formula & theory & remark & thermochemical threshold energy at 0 K [eV] \\
\hline
NH₂⁻ + WF₄ fragmentation channel in DEA to gaseous WF₄(NH₂) & r2SCAN-D4//ωB97X-D3(BJ) & not checked against measurements & 3.14 \\